Calculated properties

AcHfIrO6 (space group P312, No. 149)
functional: r²SCAN
electric field gradient Vzz at Hf: 11.8 ×10²¹ V/m²
abs(CQ) for Hf: 962 MHz
maximum hafnium nuclear quadrupole resonance (NQR) frequency: 198 MHz

TiRh2Au (space group P4/mmm, No. 123)
functional: r²SCAN
electric field gradient Vzz at Au: -6.54 ×10²¹ V/m²
asymmetry parameter of the electric field gradient at Au: 0.00
abs(CQ) for Au: 86.5 MHz
maximum gold nuclear quadrupole resonance (NQR) frequency: 43.2 MHz

Hg2CdZnS4 (space group I-42m, No. 121)
functional: r²SCAN
electric field gradient Vzz at Hg: -3.95 ×10²¹ V/m²
asymmetry parameter of the electric field gradient at Hg: 0.00
abs(CQ) for Hg: 37.0 MHz
maximum mercury nuclear quadrupole resonance (NQR) frequency: 18.5 MHz

Ca2Au2Sn (space group C2/c, No. 15)
functional: r²SCAN
electric field gradient Vzz at Au: 38.3 ×10²¹ V/m²
asymmetry parameter of the electric field gradient at Au: 0.25

ScIrCl6 (space group C2)
functional: r2SCAN+rVV10
electric field gradient Vzz at Ir: -1.44 ×10²¹ V/m²
asymmetry parameter of the electric field gradient at Ir: 0.44

BaCuAuP (space group P4/nmm, No. 129)
functional: r²SCAN
electric field gradient Vzz at Au: 42.3 ×10²¹ V/m²
asymmetry parameter of the electric field gradient at Au: 0.00
abs(CQ) for Au: 560 MHz
maximum gold nuclear quadrupole resonance (NQR) frequency: 280 MHz

LaAuSi3 (space group I4mm)
functional: r²SCAN
electric field gradient Vzz at Au: -6.74 ×10²¹ V/m²
asymmetry parameter of the electric field gradient at Au: 0.00

IrZn8 (space group I4/mmm, No. 139)
functional: r²SCAN
electric field gradient Vzz at Ir: 5.24 ×10²¹ V/m²
asymmetry parameter of the electric field gradient at Ir: 0.00
abs(CQ) for Ir: 103 MHz
maximum iridium nuclear quadrupole resonance (NQR) frequency: 51.7 MHz

Y2NiIr (space group P21/m, No. 11)
functional: r²SCAN
electric field gradient Vzz at Ir: 15.1 ×10²¹ V/m²
asymmetry parameter of the electric field gradient at Ir: 0.47

CaYAuSe3 (space group Cmcm, No. 63)
functional: r²SCAN
electric field gradient Vzz at Au: 12.1 ×10²¹ V/m²
asymmetry parameter of the electric field gradient at Au: 0.69
abs(CQ) for Au: 161 MHz
maximum gold nuclear quadrupole resonance (NQR) frequency: 86.4 MHz

TaNi2Pt (space group Cmcm, No. 63)
functional: r²SCAN
electric field gradient Vzz at Pt: 8.03 ×10²¹ V/m²
asymmetry parameter of the electric field gradient at Pt: 0.02

C16H10AuN6NaS6 (space group P21/c, No. 14)
functional: r2SCAN+rVV10
electric field gradient Vzz at Au: 20.6 ×10²¹ V/m²
asymmetry parameter of the electric field gradient at Au: 0.64

BaYAl (space group Cmcm, No. 63)
functional: r2SCAN+rVV10
electric field gradient Vzz at Al: -1.20 ×10²¹ V/m²
asymmetry parameter of the electric field gradient at Al: 0.27
abs(CQ) for Al: 4.26 MHz
maximum aluminum nuclear quadrupole resonance (NQR) frequency: 1.26 MHz

Ni2IrSe4 (space group Imma, No. 74)
functional: r²SCAN
electric field gradient Vzz at Ir: -9.35 ×10²¹ V/m²
asymmetry parameter of the electric field gradient at Ir: 0.14
abs(CQ) for Ir: 184 MHz
maximum iridium nuclear quadrupole resonance (NQR) frequency: 92.6 MHz

YAuSnTe3 (space group P21/m)
functional: r2SCAN+rVV10
electric field gradient Vzz at Au: -7.70 ×10²¹ V/m²
asymmetry parameter of the electric field gradient at Au: 0.70
abs(CQ) for Au: 102 MHz
maximum gold nuclear quadrupole resonance (NQR) frequency: 54.9 MHz

Hf3PtC (space group Cmcm, No. 63)
functional: r²SCAN
electric field gradient Vzz at Pt: 35.6 ×10²¹ V/m²
asymmetry parameter of the electric field gradient at Pt: 0.56

Bi6HgO4(AsO4)4 (space group P-1)
functional: r²SCAN
electric field gradient Vzz at Hg: -32.3 ×10²¹ V/m²
asymmetry parameter of the electric field gradient at Hg: 0.88
abs(CQ) for Hg: 302 MHz
maximum mercury nuclear quadrupole resonance (NQR) frequency: 169 MHz

MgCu2Au2 (space group C2/m, No. 12)
functional: r²SCAN
electric field gradient Vzz at Au: -7.47 ×10²¹ V/m²
asymmetry parameter of the electric field gradient at Au: 0.47
abs(CQ) for Au: 98.8 MHz
maximum gold nuclear quadrupole resonance (NQR) frequency: 51.2 MHz

NbAuB (space group Cmcm, No. 63)
functional: r²SCAN
electric field gradient Vzz at Au: -3.00 ×10²¹ V/m²
asymmetry parameter of the electric field gradient at Au: 0.41

Sr6IrIn2 (space group P21/c, No. 14)
functional: r²SCAN
electric field gradient Vzz at Ir: 5.40 ×10²¹ V/m²
asymmetry parameter of the electric field gradient at Ir: 0.69
abs(CQ) for Ir: 107 MHz
maximum iridium nuclear quadrupole resonance (NQR) frequency: 57.3 MHz
electric field gradient Vzz at In: 4.70 ×10²¹ V/m²
asymmetry parameter of the electric field gradient at In: 0.19

Y3IrPd2 (space group Cmmm)
functional: r²SCAN
electric field gradient Vzz at Ir: 1.63 ×10²¹ V/m²
asymmetry parameter of the electric field gradient at Ir: 0.15
abs(CQ) for Ir: 32.1 MHz
maximum iridium nuclear quadrupole resonance (NQR) frequency: 16.1 MHz

ZrAu2 (space group P6/mmm, No. 191)
functional: r²SCAN
electric field gradient Vzz at Au: 24.8 ×10²¹ V/m²
asymmetry parameter of the electric field gradient at Au: 0.00

Sc4Pt2In (space group P63/mmc, No. 194)
functional: r²SCAN
electric field gradient Vzz at Pt: 12.4 ×10²¹ V/m²
asymmetry parameter of the electric field gradient at Pt: 0.00

Ta3Au2 (space group I4/mmm, No. 139)
functional: r²SCAN
electric field gradient Vzz at Au: -11.6 ×10²¹ V/m²
asymmetry parameter of the electric field gradient at Au: 0.00
abs(CQ) for Au: 153 MHz
maximum gold nuclear quadrupole resonance (NQR) frequency: 76.7 MHz

CsK4AuAs2 (space group P63/mmc, No. 194)
functional: r2SCAN+rVV10
electric field gradient Vzz at Au: -59.2 ×10²¹ V/m²
asymmetry parameter of the electric field gradient at Au: 0.00

Zr3RhPt2ZnIn2 (space group Amm2)
functional: r²SCAN
electric field gradient Vzz at Pt: 34.4 ×10²¹ V/m²
asymmetry parameter of the electric field gradient at Pt: 0.22

NiRuIrPt (space group P4mm, No. 99)
functional: r²SCAN
electric field gradient Vzz at Ir: 4.00 ×10²¹ V/m²
asymmetry parameter of the electric field gradient at Ir: 0.00
abs(CQ) for Ir: 79.0 MHz
maximum iridium nuclear quadrupole resonance (NQR) frequency: 39.5 MHz

Ba2OsO5(OH) (space group Cm)
functional: r²SCAN
electric field gradient Vzz at Os: 22.4 ×10²¹ V/m²
asymmetry parameter of the electric field gradient at Os: 0.82

Ti2MnAu (space group P4/mmm, No. 123)
functional: r²SCAN
electric field gradient Vzz at Au: -16.4 ×10²¹ V/m²
asymmetry parameter of the electric field gradient at Au: 0.00
abs(CQ) for Au: 216 MHz
maximum gold nuclear quadrupole resonance (NQR) frequency: 108 MHz

Ca3Pt2Zn9 (space group Immm, No. 71)
functional: r²SCAN
electric field gradient Vzz at Pt: 18.9 ×10²¹ V/m²
asymmetry parameter of the electric field gradient at Pt: 0.62

Bi2PdAuO6 (space group P21/c, No. 14)
functional: r²SCAN
electric field gradient Vzz at Au: -12.2 ×10²¹ V/m²
asymmetry parameter of the electric field gradient at Au: 0.86

BiIrS (space group P213, No. 198)
functional: r²SCAN
electric field gradient Vzz at Ir: -1.96 ×10²¹ V/m²
asymmetry parameter of the electric field gradient at Ir: 0.00